{"formula": "intermetallic SrMg2Sn2", "sg": "Cmme", "case": "Al on the Sn site (4-fold site), 1 in 12", "xc": "optB88-vdW", "remark": "doubtful: it includes the strain energy of another functional's geometry", "ΔE_sub [eV]": 0.09}
{"formula": "RbK3Sn2I12", "sg": "P1", "xc": "DFT (r2SCAN)", "theoretical band gap [eV]": 1.12}
{"formula": "intermetallic NbMo6", "sg": "R-3m", "case": "(0001) face, 6.4 Å film", "xc": "DFT (PBEsol)", "surface energy [J m-2]": 3.57}
{"formula": "Pd4Se7S", "sg": "P3m1", "xc": "r²SCAN+D3(BJ)", "average DOS within approximately ±0.4 eV of the Fermi level [states/eV per atom]": 0.366, "excess enthalpy over a mechanical mixture of P-3m1 PdSe2 and P-3m1 PdS2 [meV atom⁻¹]": 2.015}
{"formula": "V2GaC MAX phase", "case": "Ta on the vanadium site, 25% Ta", "xc": "DFT (LDA)", "average DOS within approximately ±0.4 eV of the Fermi level [states/eV per atom]": 0.549}
{"formula": "intermetallic ZrPd2Al5", "case": "film with its surfaces parallel to the (100) planes, about 10 Å thick (on the ordered crystal's own axes)", "xc": "HISS", "average DOS within approximately ±0.2 eV of the Fermi level [states/eV per atom]": 0.255}
{"formula": "ScAsTe", "sg": "P4/nmm", "case": "(100) face, 9.7 Å film", "xc": "v2-sregTM", "vacuum work function [eV]": 4.74}
{"formula": "intermetallic Mn4FePtNi4", "sg": "P4/m", "xc": "PET-OMat-S (machine-learned potential)", "lowest q = 0 optical phonon frequency ν_opt (minus sign if imaginary) [cm^-1]": 80.41}
{"formula": "copper platinum antimonide CuPtSb", "sg": "Cmce", "case": "(001) face, 12.9 Å film", "xc": "DFT (PBEsol)", "surface energy [J m-2]": 1.46}
{"formula": "palladium boride Pd2B", "sg": "Pnnm", "xc": "DFT (r2SCAN)", "average DOS within approximately ±0.4 eV of the Fermi level [states/eV per atom]": 0.254}
{"formula": "In6AlPSb6", "sg": "P1", "case": "Hg on the In site (site 3 of 3), 1 in 12", "xc": "DFT (r2SCAN)", "ΔE_sub [eV]": 1.07}
{"formula": "V2SnO6", "sg": "P-31m", "xc": "DFT (PBEsol)", "theoretical band gap [eV]": 0.00}